Task: estimate the r2SCAN+U+rVV10 result for the silver palladium molybdenum chloride AgPdMoCl6 (space group C2/m).
Answer: mass density 4.14 g/cm^3 and energy above the lowest-energy combination of other phases 40 meV/atom